DFT (r2SCAN) run on V2MoRu (Fm-3m) finished: enthalpy of formation = -0.31 eV atom⁻¹
DFT (r2SCAN) run on SnBeP₂(1 0 0) surface (I4̄2d) finished: ionization potential = 5.50 eV
DFT (r2SCAN) run on double perovskite WMgBa₂O₆ finished: lattice thermal conductivity along the a axis at 300 K from the Boltzmann transport equation with r2SCAN = 7.58 W/m·K, lattice contribution to the thermal conductivity along b at 300 K (Boltzmann transport, r2SCAN meta-GGA) = 7.58 W/m·K, κ_ph ∥ c (300 K, BTE, r2SCAN) = 7.58 W/m·K, phonon mean-free-path at a normalised accumulated thermal conductivity of 0.5 at 300 K (Peierls–Boltzmann equation, r²SCAN) = 38.9 nm, direction-averaged phonon thermal conductivity of the isotopically pure crystal at 300 K from the Boltzmann transport equation with r2SCAN = 7.66 W/m·K, four-phonon (4ph) share of scattering among the phonons responsible for heat transport at 300 K from the Peierls–Boltzmann equation in r2SCAN = 6.0 %
r²SCAN+U run on Mo₂GdTlO₈ (Pbcn) (remark: the magnetic order is undecided) finished: magnetization M = 0.00 μB/atom